DFT results

formula  case  theory  remark  energy referenced to the wurtzite polymorph [meV per formula unit]
layered hexagonal (held flat) AlN with Zn on 25% of the cation sites and Mo on 8.33% of the cation sites  stress-free, one quasi-random Al32Zn12Mo4N48 cell  PBEsol  not checked against measurements; an electronic state is unsure; a structure has almost no gap, so the k-mesh may be too coarse; a structure wasn't relaxed in its final electronic state  168.7
ZB ZnS containing 41.7% magnesium (cation basis)  zero external stress, random alloy modelled by one Zn28Mg20S48 SQS  HSE06 on r²SCAN+rVV10 geometries  not checked against measurements  4.5